compound, case, method, remark, result
"1,3-cyclohexadiene overlayer on rhodium(111)", "1.01 nm² cell, chd: 1,3-cyclohexadiene", r²SCAN+rVV10//rev-vdW-DF2, "not checked against measurements; a forced packing, past saturation; the slab's lower magnetic state isn't used", mean adsorption energy per adsorbate (negative if bound) (4.0 per nm²) -1.36 eV
NH2OH-induced Si-O bond rupture in the Si(OH)F2-OSiH3 cluster model of SiO2 in aqueous media with the reagent's O as the donor atom, "3 further explicit waters, etchant at 1 mol/L, associative path", r²SCAN-D4/SMD//B3LYP-D4, this method missed its lab check; the change with temperature is unreliable, "log10 of the Eyring rate per bond in s⁻¹ (80 °C, 1 mol/L of etchant) 4.4"